Task: estimate the revPBE result for GdAlO₃ perovskite (Pnma).
Answer: orientation-averaged shear modulus G 104 GPa, E (polycrystalline average) 259 GPa, isotropic Poisson's ratio 0.252, elastic constant C11 263 GPa, elastic constant C12 114 GPa and elastic constant C13 102 GPa
In experiments on GdAlO3 (Pnma), the shear modulus is 120 GPa (perovskite, isotropic aggregate value).